Computed values

With HSE06-D3(BJ)//r2SCAN+rVV10, we obtain for the reaction Ga(CH3)3(g) → Ga(CH3)2* + CH3* (dissociative adsorption; Ga(CH3)2 goes to the N rest atom and CH3 to the Al adatom) at an adatom and the nearest rest atom (bare Al and bare N) on clean Al-adatom AlN(000-1)-(2×2) surface (cell cross-section 1.00 nm² parallel to the surface) (remark: not checked against measurements) an adsorption energy before reaction (negative if bound) of -3.23 eV and a reaction energy (from the separated reactants to the product) of -3.88 eV.
With r2SCAN+rVV10, we obtain for h-BN-like Al0.67Sc0.33N with 8.33% Ga substitution on the cation sublattice, layers constrained to be planar (film constrained in plane to the (0001) net of the wurtzite phase, equibiaxial strain -2%, alloy modeled by one Al28Sc16Ga4N48 SQS) an effective coordination number of N of 3.2 and a mean bond length of N of 1.855 Å.
Calculations on Ti_In in ordered In0.125Al0.875N in Cm, #8 (chemically ordered alloy, μ − μ_element = -3.77 eV for Ti and 0 eV for In) with r2SCAN with HSE06 band edges (remark: not checked against measurements) yield a formation energy with Fermi level at valence band top (charge +1) of -2.32 eV and a formation energy with Fermi level in mid gap of -0.05 eV.
Calculations on Si2H6 adsorbed on bare θ-TaN(0001), ending in Ta (associative (non-dissociative) adsorption at 1.12 nm⁻²) with r2SCAN+rVV10 (remark: partly dissociated, with a bond stretched by over 18%; the surface is metastable, as it has a lower form; at best metastable, as a reacted form is lower in r2SCAN+rVV10) yield a shortest bond from adsorbate Si to surface Ta of 2.56 Å, a shortest bond from adsorbate H to surface Ta of 1.90 Å, a largest change in Si-Si bond length on adsorption of 0.582 Å and a largest change in Si-H bond length on adsorption of 0.202 Å.
Calculations on C at a vacancy trap site in Co in Fm-3m, #225 (FM, C with 5 Co neighbors, vacancy formation energy included, C chemical potential from diamond) with r2SCAN on rescaled RPBE geometries (remark: not checked against measurements; this functional tends to overestimate metals' moments) yield a solution energy (without zero-point energy) of 2.96 eV.
With DD-PBE0 on HSE06 geometries, we obtain for a vacancy of Hf in HfO2 in Pca21 (charge -1, spin 1/2, about C1 symmetry, nucleus: O with 1 O at 1.32 Å and 1 Hf at 2.40 Å, part of the defect and with the most spin) (remark: the state is in doubt; the electron may be partly the host's own) an isotropic ¹⁷O hyperfine coupling a of -50.0 MHz, an axial ¹⁷O hyperfine coupling b (A∥ = a + 2b) of -104 MHz, a quadrupole coupling eQVzz/h of ¹⁷O of 16.8 MHz and a net spin on the atom (in its Voronoi cell) of 0.608 electrons.
With PBEsol + Landauer transport, we obtain for F at the Σ11 (113)[1-10] symmetric tilt grain boundary in fcc Cu (dopant on Cu site, 3.14 dopant atoms/nm²) (remark: the same calculation in r2SCAN missed its lab check on pure metals' clean boundaries; may not be converged) a specific resistance added to the clean boundary's of 0.3 fΩ m², a specific resistance of 0.366 fΩ m², a mean electron reflection probability of 29.4 % and a Landauer conductance per area of 0.8030 ×10¹⁵ S/m².
With PBEsol on r2SCAN+rVV10 geometries, we obtain for a tetragonal PbTiO3(001) thin film (space group P4mm) with platinum (001) top and bottom electrodes shorted together (17 cation planes thick, ending in PbO, fcc Pt strained to fit the film, abrupt single-domain model, with La in place of all the outermost cations at its top interface, polarized toward the top interface) (remark: not checked against measurements; carriers spilled into the film in r2SCAN+rVV10, so barriers and fields reflect a pinned band edge, not the interface) an out-of-plane electric field in the film (negative if it opposes the polarization) of -4.1 MV/cm.
Calculations on Au_C in C in Fd-3m, #227 with HSE06 yield a highest stable charge of 2 e and a lowest stable charge of -2 e.
Calculations on a near-interface Si dangling bond with three C back-bonds at nitrided SiO2 on polar-face 4H-SiC (0.7 Å into the 4H-SiC from interface 1, the Si face, (0001), of 4H-SiC against nitrided SiO2) with HSE06 (remark: one site in one model) yield a net spin moment (charge state -1) of 0.00 μB, a length of the Si atom's shortest bond, to C (charge state -1) of 2.003 Å and an intrinsic atomic orbital (IAO) charge of the Si atom (charge state -1) of 0.25 e.
Calculations on the reaction Ga* + WCl6(g) → [1 W in Ga's place, with 3 Cl adsorbed]* + GaCl3(g) at a top Ga atom (originally bonded to 3 O) on bare β-Ga2O3(010) (1.37 nm² cell) with ωB97M-V//r2SCAN+rVV10 (remark: not checked against measurements; the surface is metastable, as it has a lower form) yield a reaction energy of the conversion of -6.76 eV.
With ωB97M-V/SMD//B3LYP-D4, we obtain for the aqueous oxidation of the Si-Ge bond of Si(GeH3)F2-GeH3 (a cluster model of SiGe) by H2O2 (3 further explicit waters, etchant at 1 mol/L, multistep oxidation) (remark: this method missed its lab check) an electronic energy of the reactant complex relative to the separated reactants of -26.9 kJ/mol, an electronic energy of the first transition state relative to the separated reactants (Si-O forms and H transfer) of -14.1 kJ/mol, an electronic energy of the intermediate relative to the separated reactants (adduct) of -18.7 kJ/mol, an electronic energy of the second transition state relative to the separated reactants (Ge-O forms, Si-Ge breaks, O-O breaks and 2 H transfers) of 18.5 kJ/mol and an electronic energy of the product complex relative to the separated reactants of -511.4 kJ/mol.